compound  space group  functional  remark  enthalpy of mixing ΔH$_{mix}$ from the P63/mmc end members SrNiO$_3$ and SrNiS$_3$ [meV/atom]
orthorhombic Sr$_2$Ni$_2$S$_5$O  Amm2, no. 38  DFT-r2SCAN  doubtful: the cell and its end members may not have kept one structure  61.46
orthorhombic SrNiSO$_2$  Cmcm, no. 63  DFT (LDA)  doubtful: it includes the strain energy of another functional's geometry  117.2